Simulation summary

Crystal	System	Theory	Remark	Ek(projectile) at t = 47.9 fs [eV]	Ek(projectile) at t = 59.5 fs [eV]	Ek(projectile) at t = 80 fs [eV]	Ek(projectile) at t = 89.8 fs [eV]	Ek(projectile) at t = 99.5 fs [eV]	Ek(projectile) at t = 118.8 fs [eV]
bare W(110)	one impact of a neutral 15 eV Ar atom, incident along the normal, on a line that passes 0.87 Å from W at the top and 0.84 Å from W 2.1 Å below the top, slab at 0 K, depths below the host's highest atom, negative above it	r2SCAN molecular dynamics	one trajectory, not a mean	5.86	7.45	9.01	9.24	9.33	9.34